Task: estimate the HSE06 result for Cu2GaAlSe4 [I-4].
Answer: calculated minimum direct band gap 1.786 eV

Q: What does HSE06 give for MgCdSn2P4 [No. 82]?
A: The calculated minimum direct band gap is 1.672 eV.